DFT results

1. extra tin atom in phosphosilicate glass with a 1:8 P-to-Si ratio, in the 0 charge state, mean over the most stable site of each cell: HSE06 on r2SCAN geometries (remark: not checked against measurements; the glass is a bond-switching model) solution energy relative to a free Sn atom -1.38 eV
2. interstitial Sc atom in porous organosilicate glass (SiCOH) with two methyls per three Si atoms, q = +2, E$_F$ = E$_g$/2 above the VBM, average of the lowest-energy sites of all cells: HSE06 on r2SCAN geometries (remark: not checked against measurements; the glass is a bond-switching model) solution energy relative to a free Sc atom -3.31 eV
3. tantalum mononitride (TaN) (space group P-6m2, hexagonal), $\mathrm{Au_{Ta}}$ defect, element-rich limits at μ$_i$ = μ$_i$(pure element) or where a vacancy formation energy reaches zero, other compounds neglected: RPBE on r2SCAN geometries (remark: not checked against measurements) heat of solution of bulk gold at the Ta-rich limit 5.37 eV, heat of solution of bulk gold at the N-rich limit 3.48 eV
4. Sc atom inserted into amorphous Si$_2$N$_2$O, q = +2, E$_F$ = E$_g$/2 above the VBM, average of the lowest-energy sites of all cells: PBEsol on r2SCAN geometries (remark: not checked against measurements; a learned potential made the glass; charge or spin leaves the guest in some cells; the guest binds to a flaw of the glass in some cells; the glass settled further in some cells) E$_{sol}$ (ref. bulk Sc) -0.02 eV, solution energy relative to a free Sc atom -4.55 eV
5. Al3 Ru2 (space group I4/mmm, tetragonal), $\mathrm{Ca_{Al}}$ defect, lowest-energy inequivalent site: PBEsol on r2SCAN geometries (remark: not checked against measurements) Ca impurity formation energy, referenced to bulk Ca and bulk Al 2.84 eV
6. dinickel silicide (Ni$_2$Si) (space group Pnma, orthorhombic), S at a vacancy trap on the Si sublattice, S coordination: 9 Ni, incl. E$_f$(V_Si) vs. elemental Si, S source: S$_2$ gas: r2SCAN meta-GGA (remark: not checked against measurements) solution energy E$_{sol}$ excluding zero-point energy 1.27 eV, dissolution energy including zero-point vibrational energy 1.30 eV
7. niobium disilicide (NbSi$_2$) (space group P6$_2$22, hexagonal), $\mathrm{Ru_{i}}$ defect: r2SCAN meta-GGA (remark: not checked against measurements) dissolution energy of Ru, referenced to bulk Ru 2.43 eV
8. Ti3SiC2 (space group P63/mmc), Zr on Si's site: r2SCAN meta-GGA (remark: not checked against measurements) Zr impurity formation energy, referenced to bulk Zr and bulk Si 1.45 eV
9. ruthenium monosilicide (RuSi) (space group Pm-3m, cubic), $\mathrm{Os_{i}}$ defect: r2SCAN meta-GGA (remark: not checked against measurements; it pushes an atom of Ru off its site) dissolution energy of Os, referenced to bulk Os 7.89 eV
10. AuAl2 (space group Fm-3m), Ta on Au's site, rich limits set by the pure elements or spontaneous vacancies, ignoring other compounds: r2SCAN meta-GGA (remark: not checked against measurements) heat of solution of bulk tantalum at the Au-rich limit 4.30 eV, heat of solution of bulk tantalum at the Al-rich limit 2.84 eV
11. In atom inserted into amorphous Ta$_{50}$C$_{25}$N$_{25}$, relaxed from the largest voids, site-averaged: RPBE on r2SCAN geometries (remark: not checked against measurements; a learned potential made the glass) E$_{sol}$ (ref. bulk In) 2.56 eV
12. an extra Ti atom in hydrogenated amorphous silicon nitride (SiN:H) with 20% H, charge +4, Fermi level at mid-gap, mean over cells' lowest sites: PBEsol on r2SCAN geometries (remark: not checked against measurements; the glass is a bond-switching model) E$_{sol}$ (ref. bulk Ti) 4.64 eV, solution energy relative to a free Ti atom -1.18 eV